hybrid DFT (HSE06) gives the point defect N_{O} in wurtzite ZnO (neutral charge state with 1 unpaired electron) a dNN(N–Zn) of 1.97 angstrom, a N–Zn stretching force constant for the nearest Zn atom of 5.5 eV/Å², a 2nd to 3rd shortest N–Zn interatomic distance of 1.98 angstrom, a radial force constant kr between N and each of the 2nd to 3rd closest neighbouring Zn atoms of 4.7 eV/Å², a 4th shortest N–Zn interatomic distance of 2.02 angstrom and a k_stretch(N–Zn) for the 4th nearest Zn of 2.1 eV/Å².